Calculated properties

Within PBE+D3(BJ), a 2D form of rhombohedral diantimony triselenide (layer count 2) is found to have a cleavage energy Ecl of 0.42 J/m².